DFT results

Ga2 Ru1 Y6 (space group P31m), Ru<sub>Y</sub>[0] (12-fold site), 27 atoms/cell
functional: DFT-HSE06
remark: doubtful: the average over energy may be far from the value at the Fermi level itself, and can even change the other way
near-Fermi-level density of states (DOS, window half-width ≈ 0.4 eV): 0.606 states/eV per atom

La2Pt3NiIn2 (space group P3m1)
functional: HSE12s
near-Fermi-level density of states (DOS, window half-width ≈ 0.4 eV): 0.431 states/eV per atom

Co1 S2 Ti3 Zr3 (space group P-62m)
functional: DFT-PBEsol
near-Fermi-level density of states (DOS, window half-width ≈ 0.4 eV): 0.817 states/eV per atom
Voigt–Reuss–Hill shear modulus: 84.30 GPa
aggregate Young's modulus Y (VRH): 214.0 GPa
C<sub>11</sub>: 249.9 GPa
C<sub>12</sub>: 87.17 GPa
C<sub>13</sub>: 117.7 GPa

Hf1 N4 Ti2 (space group Cmcm)
functional: BEEF-vdW
near-Fermi-level density of states (DOS, window half-width ≈ 0.4 eV): 0.089 states/eV per atom

Ca1 Mg2 Pt9 (space group R-3m), V<sub>Pt</sub>[0] (12-fold site), 36 atoms/cell
functional: DFT-HSE06
near-Fermi-level density of states (DOS, window half-width ≈ 0.4 eV): 0.452 states/eV per atom

As1 C1 Nb1 Ta1 (space group P-6m2), Bi<sub>As</sub> (next to 6 Nb), 1-in-8 replacement
functional: DFT-PBEsol
near-Fermi-level density of states (DOS, window half-width ≈ 0.4 eV): 0.356 states/eV per atom

Al1 Ir1 Pd1 Zr1 (space group F-43m)
functional: DFT-r2SCAN
near-Fermi-level density of states (DOS, window half-width ≈ 0.4 eV): 0.542 states/eV per atom

C3 Ge6 Si5 (space group Cm), C<sub>Ge</sub>[0] (site 3 of 6), 28 atoms/cell
functional: DFT-HSE06
near-Fermi-level density of states (DOS, window half-width ≈ 0.4 eV): 0.024 states/eV per atom

rock-salt HfC (space group Fm-3m), Rh substituting for Hf, 1 in 16
functional: PBEsol+SOC
near-Fermi-level density of states (DOS, window half-width ≈ 0.4 eV): 0.236 states/eV per atom

Ba1 Ge4 Rh6 (space group P-6m2)
functional: TM
near-Fermi-level density of states (DOS, window half-width ≈ 0.4 eV): 0.429 states/eV per atom

Fe7B3 (space group P63mc), neutral B-on-Fe antisite (site 1 of 3), 40-atom cell
functional: DFT-PBEsol
near-Fermi-level density of states (DOS, window half-width ≈ 0.4 eV): 0.896 states/eV per atom
spin polarization ratio near the Fermi energy: -6.75 %
net spin magnetic moment per cell: 44.09 μB
largest single-site spin moment (m<sub>max</sub>): 1.915 μB

mitrofanovite Pt<sub>3</sub>Te<sub>4</sub>, Ir<sub>Pt</sub> (next to 3 Pt and 3 Te), 8.33% Ir doping
functional: DFT-r2SCAN
near-Fermi-level density of states (DOS, window half-width ≈ 0.4 eV): 0.333 states/eV per atom

Cu6 In1 O8 (space group Fm-3m)
functional: r2SCAN+D3(BJ)
near-Fermi-level density of states (DOS, window half-width ≈ 0.4 eV): 0.433 states/eV per atom

C2 N5 V2 W5 (space group P3m1), Ti<sub>W</sub> (site 3 of 5), 6.67% Ti doping
functional: DFT-PBEsol
near-Fermi-level density of states (DOS, window half-width ≈ 0.4 eV): 0.338 states/eV per atom

IrNi3Si4 (space group R3)
functional: AM05
near-Fermi-level density of states (DOS, window half-width ≈ 0.4 eV): 0.296 states/eV per atom

Co3 Cu3 Fe2 (space group P-4m2), Ni<sub>Co</sub> (next to 4 Co, 4 Cu and 4 Fe), 16.7% Ni doping
functional: WC
near-Fermi-level density of states (DOS, window half-width ≈ 0.4 eV): 0.790 states/eV per atom
spin polarization ratio near the Fermi energy: -58.31 %
net spin magnetic moment per cell: 19.61 μB
largest single-site spin moment (m<sub>max</sub>): 2.683 μB